Simulation summary

[HSE06 (relaxed in HSE06)] substitutional N on the O site in amorphous Ga-Zn-O (Ga:Zn = 2:1), host O site with Ga/Zn/Zn/Ga neighbours originally at 1.94/1.97/1.98/2.13 Å (remark: a learned potential made the glass; not checked against measurements, and a related check on crystals missed; one site in one model): transition level below conduction band (+1/0) = 1.76 eV, transition level below conduction band (0/-1) = 2.09 eV, transition level above valence band (+1/-1) = 1.20 eV, transition level above valence band (+1/0) = 1.36 eV, transition level above valence band (0/-1) = 1.03 eV
[r²SCAN] alpha-gallium(III) nitride, Li atom occupying a Ga lattice site next to interstitial H, charge -1, C3v symmetry, local vibrational mode: the 6th highest of 6, in a phonon gap: share of the mode's kinetic energy (on the defect's Li) = 0.66, share of the mode's kinetic energy (on a Ga 2.65 Å from the defect's Li, the highest in share of 3 such) = 0.05, share of the mode's kinetic energy (on a Ga 2.65 Å from the defect's Li, the 2nd highest in share of 3 such) = 0.05, share of the mode's kinetic energy (on a Ga 2.65 Å from the defect's Li, the 3rd highest in share of 3 such) = 0.04, share of the mode's kinetic energy (on an N 1.01 Å from the defect's H) = 0.03, angle of the motion from the c axis (for the defect's Li) = 2 degrees
[r²SCAN+rVV10 on rescaled r²SCAN geometries] Ir (Fm-3m), H migration by the interstitial mechanism (remark: the same calculation in r2SCAN missed its lab check on activation energies): migration barrier for diffusion in three dimensions (without zero-point energy) = 0.34 eV, migration barrier for diffusion in three dimensions (with zero-point energy from r2SCAN) = 0.47 eV
[r²SCAN ΔSCF on r²SCAN+rVV10 geometries] pristine bixbyite-type In2O3(111), O atom (in C5H7O2; bonded to C, and to In of the surface; one of 2 alike) of reacted acetylacetone (enol) (split into C5H7O2 (on In) and H (on O)), surface concentration Γ = 0.56 nm⁻² (remark: other products may be lower): core-level O 1s binding energy (from the vacuum level of the adsorbate-free surface, calibrated to one measured line) = 536.75 eV, core-level O 1s binding-energy shift (relative to the substrate's own line) = 1.81 eV, initial-state part of the O 1s shift (relative to the substrate's own line) = 0.74 eV, final-state (screening) part of the O 1s shift (relative to the substrate's own line) = 1.07 eV
[r²SCAN with a full core hole] amorphous InGaZnO4 of low density (4.75 g/cm³), O atom (neighbours Ga at 1.82 Å (which has 4 O), In at 2.13 Å (5 O), In at 2.22 Å (5 O)), defect-free, quenched sample 2, 1 eV broadening, energy scale calibrated to ZnO's measured peak (remark: not checked against measurements; a learned potential made the glass): peak cross-section of the O K-edge absorption (1st of 3 peaks) = 1.05 Mb, peak cross-section of the O K-edge absorption (2nd of 3 peaks) = 0.84 Mb, peak cross-section of the O K-edge absorption (3rd of 3 peaks) = 0.41 Mb
[transition-state theory on HSE06-D3(BJ)//r²SCAN+rVV10] amorphous Al2O3 film surface with an areal OH density of 7.2/nm², reaction BuNH2* → BuNH2 at a full inhibitor layer of butylamine (bound by BuNH2 + OH* → C4H10N* + H2O; 3.6 per nm²), 1.11 nm² periodic slab model (remark: r2SCAN+rVV10 missed its lab check on layers' densities and losses; no saddle was found; one patch of a glass that a learned potential made; other bonds change too; the loss may only thin the layer; the slab has a lower form): log10 of the net rate per site in s⁻¹, ignoring competing reactions (150 °C) = 4.1, log10 of the net rate per site in s⁻¹, ignoring competing reactions (250 °C) = 6.4, log10 of the net rate per site in s⁻¹, ignoring competing reactions (350 °C) = 8.0, log10 of the net rate per site in s⁻¹, ignoring competing reactions (450 °C) = 9.1
[rev-vdW-DF2] atomic Co adsorbed on Co/Si-terminated CoSi(100) precovered with 13.7 Si per nm², periodic surface cell of 1.17 square nanometres (remark: this method missed its lab check on clean surfaces): formation energy (against Co(s)) = -0.36 eV, change in adsorption energy from the clean surface (positive if weaker) = -1.48 eV
[PW6B95-D3(BJ)//ωB97X-D3(BJ)] gas-phase abstraction from NiCl2 by SiH3 to form NiCl and SiH3Cl (remark: the same calculation in ωB97M-V missed its lab check on transition metals' reaction enthalpies): reaction enthalpy at 298 K = -103.3 kJ/mol
[HSE06] CaF2 (Fm-3m), Cu migration by the interstitial mechanism, path: the lowest for long-range travel, charge +1 (remark: not checked against measurements): lowest principal value of the saddle's elastic dipole less the ground state's orientation average (positive if it expands the crystal) = 1.1 eV, middle principal value of the saddle's elastic dipole less the ground state's orientation average (positive if it expands the crystal) = 8.5 eV, highest principal value of the saddle's elastic dipole less the ground state's orientation average (positive if it expands the crystal) = 14.1 eV
[r²SCAN] 4H-silicon carbide, Hf atom occupying a C lattice site, 2b site, CN = 4 (Si), d_avg = 1.88 Å: distance from the Hf atom to its nearest neighbour, Si (charge 0) = 2.31 Å, displacement of the Hf atom from the lattice site (charge 0) = 1.06 Å, distance from the Hf atom to its nearest neighbour, C (charge -1) = 2.33 Å, displacement of the Hf atom from the lattice site (charge -1) = 1.34 Å
[DD-r²SCAN] monoclinic hafnia, interstitial Mo, lowest-energy configuration for each charge state (remark: the supercell may bias an open shell's anisotropy; not checked against measurements): slope of the formation energy with tensile biaxial strain in the (001) plane (charge +1, Fermi level at the valence band top) = -82 meV/%, slope of the formation energy with tensile strain under uniaxial stress along [100] (charge +1, Fermi level at the valence band top) = -93 meV/%
[r²SCAN on r²SCAN+rVV10 geometries] uncovered (111) face of copper, surface Cu atom (bonded to 9 Cu, and to N of the adsorbate; 0.1 Å above the adsorbate-free surface's top heavy atom; one of 2 alike) beside intact adsorbed NH2, surface concentration Γ = 1.14 nm⁻²: Bader charge of Cu (ground state) = 0.20 e, Bader charge of Cu (with the core hole, counting its charge) = 0.69 e